Computed values

Within r2SCAN meta-GGA, Mg2Pt5GaB2 in P4/mbm is found to have a width of the hyperbolic frequency range of 0.00 eV and a mean imaginary dielectric constant ε₂ due to interband transitions at wavelengths of 800 to 2500 nm of 37. Within r2SCAN meta-GGA, CrNi6Zn in P4/mmm is found to have a width of the hyperbolic frequency range of 0.00 eV and a mean imaginary dielectric constant ε₂ due to interband transitions at wavelengths of 800 to 2500 nm of 62.